Computed values

At the r2SCAN level, a vacancy on the hafnium sublattice (V(Hf)) in ferroelectric orthorhombic hafnia (total spin moment of 1 μB in the -3 charge state and 0 μB in the -4 charge state, with a metastable structure in the -4 charge state) (remark: one charge is never the lowest (negative U); such values missed their lab check) shows a structural relaxation energy of the q = -3 state from the atomic positions of the q = -4 state of 0.82 eV, a HR factor, q = -3, starting at the q = -4 geometry of 23, a ħω_eff, charge state q = -3, along the -3/-4 configuration coordinate of 26 meV, a structural relaxation energy of the q = -4 state from the atomic positions of the q = -3 state of 1.53 eV, a HR factor, q = -4, starting at the q = -3 geometry of 46 and a ħω_eff, charge state q = -4, along the -3/-4 configuration coordinate of 29 meV.

At the DD-r2SCAN level, an arsenic atom occupying a gallium lattice site (As(Ga)) in wurtzite gallium nitride (M_tot = 0 μ_B at q = +2, M_tot = 1 μ_B at q = +1) (remark: one charge is never the lowest (negative U); from an extrapolated curve; such values missed their lab check) shows a structural relaxation energy of the q = +1 state from the atomic positions of the q = +2 state of 1.08 eV and a HR factor, q = +1, starting at the q = +2 geometry of 25.

At the HISS level, the sodium interstitial (Na(i)) in low quartz (silica) (total spin moment of 1 μB in the 0 charge state and 0 μB in the -1 charge state, with a metastable structure in the -1 charge state) (remark: one charge is never the lowest (negative U); such values missed their lab check) shows a structural relaxation energy of the q = 0 state from the atomic positions of the q = -1 state of 3.76 eV and a structural relaxation energy of the q = -1 state from the atomic positions of the q = 0 state of 2.12 eV.

According to r2SCAN, a germanium atom occupying a nitrogen lattice site (Ge(N)) in β-silicon nitride (N sublattice position coordinated by 3 Si atoms, mean separation 1.74 Å, total spin magnetization 1 μB (charge state 0), 0 μB (charge state -1), metastable state of the 0 defect) (remark: one charge is never the lowest (negative U); it has rearranged away from the named sites; such values missed their lab check) has a structural relaxation energy of the q = 0 state from the atomic positions of the q = -1 state of 0.94 eV and a structural relaxation energy of the q = -1 state from the atomic positions of the q = 0 state of 1.36 eV.

According to HISS, a phosphorus atom occupying an aluminum lattice site (P(Al)) in sapphire (aluminum oxide) (M_tot = 1 μ_B at q = +1, M_tot = 0 μ_B at q = 0) (remark: one charge is never the lowest (negative U); such values missed their lab check) has a structural relaxation energy of the q = +1 state from the atomic positions of the q = 0 state of 1.82 eV, a HR factor, q = +1, starting at the q = 0 geometry of 25, a ħω_eff, charge state q = +1, along the +1/0 configuration coordinate of 67 meV, a structural relaxation energy of the q = 0 state from the atomic positions of the q = +1 state of 1.99 eV, a HR factor, q = 0, starting at the q = +1 geometry of 27 and a ħω_eff, charge state q = 0, along the +1/0 configuration coordinate of 67 meV.

According to DD-r2SCAN, the phosphorus–hydrogen complex (P(Si)–H(i)) in 4H-silicon carbide (at the k site of the Si sublattice, magnetization 0 μB (charge state +2) and 1 μB (charge state +1), metastable geometry in charge state +1) (remark: one charge is never the lowest (negative U); it has rearranged away from the named sites; the pair isn't bound at some charges; such values missed their lab check) has a structural relaxation energy of the q = +2 state from the atomic positions of the q = +1 state of 0.83 eV.

According to HSE06, the platinum–sodium complex (Pt(Si)–Na(i)) in diamond cubic silicon in Fd-3m, no. 227 (M_tot = 1 μ_B at q = 0, M_tot = 0 μ_B at q = -1) (remark: the spin is unsure; such values missed their lab check) has a structural relaxation energy of the q = 0 state from the atomic positions of the q = -1 state of 0.15 eV, a HR factor, q = 0, starting at the q = -1 geometry of 7.8, a ħω_eff, charge state q = 0, along the 0/-1 configuration coordinate of 19 meV, a structural relaxation energy of the q = -1 state from the atomic positions of the q = 0 state of 0.13 eV, a HR factor, q = -1, starting at the q = 0 geometry of 7.4 and a ħω_eff, charge state q = -1, along the 0/-1 configuration coordinate of 18 meV.